HfZr3V3N7 (space group R3m)
functional: DFT-PBEsol
second-order elastic constant C33: 447.5 GPa
second-order elastic constant C44: 199.9 GPa
Poisson's ratio (Voigt–Reuss–Hill average): 0.287

CaZrIr₄Si₄ (space group P4/mmm), platinum-on-iridium substitution, 1 out of 12
functional: DFT-r2SCAN
cell parameter a: 4.016 Å
length of lattice vector c: 9.950 Å
mean dopant–neighbour distance over the 4 closest atoms: 2.434 Å
ΔV_atom/V_atom: 0.158 %